- CuRhTeSe3 [#2]: DFT (r2SCAN) calculated density 7.27 g/cm³, E_compound − E_competing phases 42 meV per atom, cohesive energy (E_coh) 3.49 eV/atom, total density of states (TDOS) at EF 0.30 per eV per atom
- potassium trithiostannate [#62]: DFT (r2SCAN) magnetic moment 0.00 Bohr magnetons per atom
- TmMg4Ir4 [#87]: DFT (r2SCAN) (remark: 4f moments left out) magnetic moment 0.00 Bohr magnetons per atom
- LuMo2Si2 [#139]: DFT (PBE) formation energy from the elements -0.45 eV/atom